Formula & Space group & Theory & Remark & ΔE_mix vs. P63/mmc ZrN and P63/mmc ZrC [meV atom⁻¹] \\
\hline
Zr3CN2 & P6322 & LDA & doubtful: it includes the strain energy of another functional's geometry & 11.65 \\
Zr6C5N & P-31m & PBEsol & doubtful & 15.49 \\